DFT results

Calculations on In₂Ga₆P₆AsSb (space group Cm) with MACE-MPA-0 (machine-learned potential) yield a modulus of rigidity (Hill average) of 34.57 GPa, a Young's modulus E in the Hill approximation of 88.74 GPa, a highest Γ-point phonon frequency of the simulation cell of 351.4 cm^-1 and an enthalpy of mixing ΔH_mix from the Cm end members In₈P₆AsSb and Ga₈P₆AsSb of 19.74 meV per atom.
Calculations on a sheet of romarchite (tin monoxide) (3-layer) with r²SCAN+D3(BJ) yield a VBM depth below vacuum of 4.42 eV. As measured, SnO (P4/nmm) has an ionisation energy of 4.65 eV (film, p-type, measured in air, photoelectron spectroscopy in air).
With r²SCAN, we obtain for a neutral vacancy on the S sublattice (V(S)) in a sheet of SnSSe (36-atom cell, μi = μi(pure element)) (remark: doubtful: it includes the strain energy of another functional's geometry) an E_f of 1.74 eV.
Calculations on Ti₂Mo₅ (space group C2/m) with r²SCAN yield a formation energy per atom of -0.11 eV atom⁻¹.
Calculations on the (010) surface of BaSeS (space group Cc) (7.2 Å film) with PBE+D3 (remark: doubtful: it includes the strain energy of another functional's geometry) yield a surface energy σ of 0.67 J/m2.
Calculations on Mg2Zn3Cd3O8 (space group Pm) with mBJ yield an effective mass of electrons of 0.35 m_e.
With GGA-PBEsol, we obtain for a (110)-oriented surface of rock-salt indium phosphide (t_film = 5.9 Å) (remark: doubtful: it includes the strain energy of another functional's geometry) a surface energy σ of 0.88 J/m2. Measurements on InP (F-43m) find a surface energy of 0.86 J/m² ((110) face, fracture surface energy).
Calculations on Na₄MoWO₈ (space group F4̄3m) with GGA-PBE (remark: doubtful) yield an effective mass of electrons of 7.11 m_e.
Calculations on a sheet of SnPtSe₄ (space group P2/m) (1 layer thick) with rVV10 yield an average nearest-neighbor distance ⟨dNN⟩ of 2.601 Å, a vertical distance between the top and bottom atoms of 3.071 Å, an a-axis length of 3.834 Å and a cell length b of 6.634 Å.
Calculations on Hf3TiSi2Ge2 (space group Fmmm) with GGA-PBEsol yield an average nearest-neighbor distance around Hf (CN = 12) of 2.910 Å.
Calculations on TiGe3N4O2 (space group P1) with MACE-MPA-0 (machine-learned potential) yield a transverse sound velocity vt of the polycrystalline aggregate of 3.082 km/s and a Debye temperature from elastic constants of 412.9 K.
With WC, we obtain for a neutral Sb antisite on the As site (Sb(As)) (site 2 of 2) in Al₃AsSb₂ (space group P3m1) (48-atom cell, μi = μi(pure element)) (remark: doubtful: it includes the strain energy of another functional's geometry) an E_f of 0.43 eV.